Simulation summary

adsorbed Au monomer at a type-B step (triangular microfacet) on Os(0001)
functional: transition-state theory on r²SCAN+rVV10
remark: this method missed its lab check on barriers
per-path rate constant for hopping along the foot of the step at 25 °C: 34000 s⁻¹
per-path rate constant for hopping along the foot of the step at 100 °C: 1.1e+06 s⁻¹
per-path rate constant for hopping along the foot of the step at 250 °C: 5.8e+07 s⁻¹
per-path rate constant for hopping along the foot of the step at 400 °C: 5.2e+08 s⁻¹